DFT results

Formula; Case; Theory; Remark; Result
bixbyite-phase Y2O3(111) after hydroxylation, with 3.1 OH/nm² in bridging positions; "C atom (in C6H6N; bonded to H and 2 C; C-C 1.39 to 1.40 Å) of the adsorbed product of the step OH* + aniline → NHPh* + H2O, coverage 0.52 per nm²"; HSE06 ΔSCF on r²SCAN+rVV10 geometries; "not checked against measurements; the product may have lower forms"; core-level C 1s binding-energy shift (relative to C bonded to H and 2 C in gaseous aniline, C-C 1.39 to 1.40 Å) -1.51 eV
SiO2 on 4H-SiC(11-20); "C atom (bonded to 3 Si at 1.77 to 1.78 Å; 2.0 Å from the defect's centre; 5.3 Å into the 4H-SiC from the interface) at a Si vacancy (charge -3; spin moment 1 μB; 5.3 Å into the 4H-SiC from the interface) in a stack"; HSE06 ΔSCF; "atoms' shifts narrowly missed their lab check; one small model of the interface; the mean of any spin-split line"; core-level C 1s binding-energy shift (relative to the mean line inside the 4H-SiC without the defect) -3.10 eV
bare (111)-oriented iridium surface; C atom (bonded to 3 H and N) of intact adsorbed MeNH2, coverage 0.98 per nm²; RPBE ΔSCF on r²SCAN+rVV10 geometries; not checked against measurements; core-level C 1s binding-energy shift (relative to C bonded to 3 H and N in gaseous MeNH2, after adding the adsorbate-free surface's work function) -0.62 eV
Si(111) surface with each outermost Si atom capped by one H atom; "C atom (in C2H2F3O2; bonded to H, 2 O and C) of reacted CF3COOH (turned into C2H2F3O2 (with H from the slab, on Si)), coverage 0.87 per nm²"; r²SCAN ΔSCF on r²SCAN+rVV10 geometries; "not checked against measurements; other products may be lower"; "core-level C 1s binding-energy shift (relative to C bonded to 2 O and C in gaseous CF3COOH) -3.16 eV; initial-state part of the C 1s shift (relative to C bonded to 2 O and C in gaseous CF3COOH) -0.97 eV; final-state (screening) part of the C 1s shift (relative to C bonded to 2 O and C in gaseous CF3COOH) -2.19 eV"
unpassivated germanium (100) in the p(2×2) tilted-dimer structure; C atom (bonded to H, C and 2 Co) of intact adsorbed dicobalt hexacarbonyl tert-butylacetylene, coverage 0.78 per nm²; r²SCAN ΔSCF on r²SCAN+rVV10 geometries; "not checked against measurements; partly dissociated, with a bond stretched by over 18%; less sure, as electrons probably drifted into a level that the hole pulls down"; "core-level C 1s binding-energy shift (relative to C bonded to H, C and 2 Co in gaseous CCTBA) -1.50 eV; final-state (screening) part of the C 1s shift (relative to C bonded to H, C and 2 Co in gaseous CCTBA) -1.79 eV"
non-crystalline HfO2 carrying 6.7 OH per nm² of surface; "C atom (in C7H12HfNO; bonded to 3 H and N; one of 2 alike) of the adsorbed product of the step O-Hf(C5H5)(NMe2)2* + H2O → O-Hf(C5H5)(NMe2)(OH)* + HNMe2 (earlier: HfCp(NMe2)3 binds at O-H and loses NMe2 as HNMe2), coverage 0.84 per nm²"; HSE06 ΔSCF on r²SCAN+rVV10 geometries; "not checked against measurements; one small patch, and a learned potential made the glass; the product may have lower forms"; core-level C 1s binding-energy shift (relative to C bonded to 3 H and N in gaseous HfCp(NMe2)3) -0.66 eV
silanol-terminated SiO2 (α-cristobalite, (101) face) with 4.9 single ≡Si–OH sites per nm²; "C atom (in C12H31GaN3; bonded to 2 H, N and C; C-N 1.47 Å, C-C 1.52 Å; one of 4 alike) of reacted Ga(NEt2)3 (turned into C12H31GaN3 (with H from the slab, on O)), coverage 0.61 per nm²"; PBEsol ΔSCF on r²SCAN+rVV10 geometries; "not checked against measurements; other products may be lower"; core-level C 1s binding-energy shift (relative to C bonded to 2 H, N and C in gaseous Ga(NEt2)3) 0.12 eV
bare (111)-oriented copper surface; C atom (bonded to H and 2 C) of intact adsorbed 2,2,6,6-tetramethyl-3,5-heptanedione (enol), coverage 0.67 per nm²; PBEsol ΔSCF on r²SCAN+rVV10 geometries; not checked against measurements; core-level C 1s binding-energy shift (relative to C bonded to H and 2 C in gaseous Hthd, after adding the adsorbate-free surface's work function) -0.62 eV
bare (110)-oriented molybdenum surface; "C atom (bonded to H and 2 C, and to Mo of the surface; C-C 1.43 to 1.46 Å, C-surface Mo 2.21 Å; one of 2 alike) of intact adsorbed benzaldehyde, coverage 0.89 per nm²"; RPBE ΔSCF on r²SCAN+rVV10 geometries; not checked against measurements; core-level C 1s binding-energy shift (relative to C bonded to H and 2 C in gaseous benzaldehyde, C-C 1.38 to 1.39 Å, after adding the adsorbate-free surface's work function) -2.18 eV
bare (0001)-oriented ruthenium surface; "C atom (bonded to H and 2 C; one of 2 alike) of intact adsorbed PhSH, coverage 0.99 per nm²"; PBEsol ΔSCF on r²SCAN+rVV10 geometries; "not checked against measurements; at best metastable, as a reacted form is lower"; core-level C 1s binding-energy shift (relative to C bonded to H and 2 C in gaseous PhSH, a mean over 2 such atoms, after adding the adsorbate-free surface's work function) -0.45 eV
hydroxylated (001) surface of anatase TiO2 with 4.7 terminal OH groups per nm²; "C atom (bonded to 3 H and Al; one of 3 alike) of intact adsorbed AlMe3, coverage 0.78 per nm²"; r²SCAN ΔSCF on r²SCAN+rVV10 geometries; "not checked against measurements; the real surface's full reconstruction is left out; at best metastable, as a reacted form is lower"; "core-level C 1s binding-energy shift (relative to C bonded to 3 H and Al in gaseous AlMe3) -1.41 eV; initial-state part of the C 1s shift (relative to C bonded to 3 H and Al in gaseous AlMe3) -0.22 eV; final-state (screening) part of the C 1s shift (relative to C bonded to 3 H and Al in gaseous AlMe3) -1.19 eV"
bare Ti(0001); "C atom (in C5HF4O2; bonded to H and 2 C, and to 2 Ti of the surface) of reacted hexafluoroacetylacetone (enol) (split into C5HF4O2 (on Ti), 2 × F (on Ti) and H (on Ti)), coverage 0.84 per nm²"; RPBE ΔSCF on r²SCAN+rVV10 geometries; "not checked against measurements; other products may be lower"; core-level C 1s binding-energy shift (relative to C bonded to H and 2 C in gaseous Hhfac, after adding the adsorbate-free surface's work function) -2.61 eV
hydroxylated monoclinic ZrO2(-111), with 4.5 bridging OH per nm²; "C atom (bonded to 2 H and 2 C; one of 2 alike) of intact adsorbed Ru(EtCp)2, coverage 0.75 per nm²"; HSE06 ΔSCF on r²SCAN+rVV10 geometries; not checked against measurements; core-level C 1s binding-energy shift (relative to C bonded to 2 H and 2 C in gaseous Ru(EtCp)2) -0.49 eV
distorted cubic TaN(100) without adsorbates; "C atom (bonded to 2 F and C, and to Ta of the surface; C-F 1.37 to 1.47 Å, C-C 1.51 Å, C-surface Ta 2.28 Å) of intact adsorbed hexafluorobutadiene, coverage 0.65 per nm²"; RPBE ΔSCF on r²SCAN+rVV10 geometries; "not checked against measurements; the thin slab distorts; the surface is metastable, as it has a lower form; the slab is probably too thin, so it may be 0.4 eV off; at best metastable, as a reacted form is lower"; core-level C 1s binding-energy shift (relative to C bonded to 2 F and C in gaseous C4F6, after adding the adsorbate-free surface's work function) -4.44 eV
non-crystalline Al2O3 carrying 7.2 OH per nm² of surface; "C atom (bonded to H, 2 C and Co; one of 5 alike) of intact adsorbed CoCp(CO)2, coverage 0.90 per nm²"; r²SCAN ΔSCF on r²SCAN+rVV10 geometries; "not checked against measurements; one small patch, and a learned potential made the glass; the surface is metastable, as it has a lower form"; "core-level C 1s binding-energy shift (relative to C bonded to H, 2 C and Co in gaseous CoCp(CO)2) -0.11 eV; initial-state part of the C 1s shift (relative to C bonded to H, 2 C and Co in gaseous CoCp(CO)2) 0.62 eV"
bare (0001)-oriented cobalt surface; C atom (bonded to 3 C and Pt) of intact adsorbed Pt(MeCp)Me3, coverage 1.19 per nm²; PBEsol ΔSCF on r²SCAN+rVV10 geometries; "not checked against measurements; at best metastable, as a reacted form is lower"; core-level C 1s binding-energy shift (relative to C bonded to 3 C and Pt in gaseous Pt(MeCp)Me3, after adding the adsorbate-free surface's work function) -0.41 eV
bare C54-phase TiSi2(001); "C atom (bonded to 3 H and C; one of 3 alike) of intact adsorbed SiH3(NiPr2), coverage 0.64 per nm²"; RPBE ΔSCF on r²SCAN+rVV10 geometries; "not checked against measurements; the thin slab distorts; the surface is metastable, as it has a lower form; a bond of the surface opens; the hole is probably overscreened in this small cell; a charge-transfer final state, so the main line may lie higher"; core-level C 1s binding-energy shift (relative to C bonded to 3 H and C in gaseous SiH3(NiPr2), after adding the adsorbate-free surface's work function) -1.52 eV
NH2- and NH-covered beta-phase Si3N4(0001) (6.0 and 6.0 per nm², respectively); "C atom (in C4H15HfN4; bonded to 3 H and N; one of 4 alike) of the adsorbed product of the step N-Hf(NMe2)3* + N2H4 → N-Hf(NMe2)2(NHNH2)* + HNMe2 (earlier: Hf(NMe2)4 binds at N-H and loses NMe2 as HNMe2), coverage 0.67 per nm²"; HSE06 ΔSCF on r²SCAN+rVV10 geometries; "not checked against measurements; the product may have lower forms"; core-level C 1s binding-energy shift (relative to C bonded to 3 H and N in gaseous Hf(NMe2)4, a mean over 8 such atoms) -1.71 eV
OH-terminated β-Ga2O3(010) with 5.8 terminal and 5.8 bridging hydroxyls per nm²; "C atom (in C5H7O2; bonded to 3 H and C; 1.5 Å above the adsorbate-free surface's top heavy atom) of reacted acetylacetone (enol) (split into C5H7O2 (on Ga) and H (on O)), coverage 0.73 per nm²"; HSE06 ΔSCF on r²SCAN+rVV10 geometries; "not checked against measurements; other products may be lower"; core-level C 1s binding-energy shift (relative to C bonded to 3 H and C in gaseous Hacac, 1.50 Å from its heavy neighbour) -0.95 eV
pristine AlN (10-10) facet; C atom (bonded to O and 2 C) of intact adsorbed hexafluoroacetylacetone (enol), coverage 1.08 per nm²; PBEsol ΔSCF on r²SCAN+rVV10 geometries; "not checked against measurements; at best metastable, as a reacted form is lower; less sure, as electrons probably drifted into a level that the hole pulls down"; core-level C 1s binding-energy shift (relative to C bonded to O and 2 C in gaseous Hhfac, 1.23, 1.43 and 1.54 Å from its heavy neighbours) -2.58 eV
hydroxylated hexagonal La2O3(0001) (10.0 OH/nm²); "C atom (in CH4AlO; bonded to 3 H and Al) of the adsorbed product of the step O-AlMe2* + H2O → O-AlMe(OH)* + CH4 (earlier: AlMe3 monomer binds at O-H and loses Me as CH4), coverage 0.83 per nm²"; HSE06 ΔSCF on r²SCAN+rVV10 geometries; "not checked against measurements; one of several forms of this termination; the surface is metastable, as it has a lower form; the product may have lower forms; a little less sure, as it converged slowly"; core-level C 1s binding-energy shift (relative to C bonded to 3 H and Al in gaseous AlMe3) -1.64 eV
Si0.5Ge0.5(100) surface with OH bound to the Si atom and H to the Ge atom of each dimer, on alternating sides of the row; "C atom (in C2H5Zn; bonded to 3 H and C) of the adsorbed product of the step O-H* + ZnEt2 → O-ZnEt* + C2H6, coverage 0.82 per nm²"; r²SCAN ΔSCF on r²SCAN+rVV10 geometries; "not checked against measurements; one random arrangement of the alloy; the product may have lower forms"; "core-level C 1s binding-energy shift (relative to C bonded to 3 H and C in gaseous ZnEt2) -0.66 eV; initial-state part of the C 1s shift (relative to C bonded to 3 H and C in gaseous ZnEt2) 0.61 eV; final-state (screening) part of the C 1s shift (relative to C bonded to 3 H and C in gaseous ZnEt2) -1.27 eV"
hydroxylated wurtzite ZnO(10-10) bearing terminal OH, bridging OH and H2O at 3.0, 3.0 and 3.0 per nm² respectively; "C atom (in C9H24HfN3; bonded to 3 H and N; 1.7 Å above the adsorbate-free surface's top heavy atom; one of 2 alike) of the adsorbed product of the step O-H* + Hf(NEtMe)4 → O-Hf(NEtMe)3* + HNEtMe, coverage 0.75 per nm²"; HSE06 ΔSCF on r²SCAN+rVV10 geometries; "not checked against measurements; the product may have lower forms"; core-level C 1s binding-energy shift (relative to C bonded to 3 H and N in gaseous Hf(NEtMe)4, a mean over 4 such atoms) -1.18 eV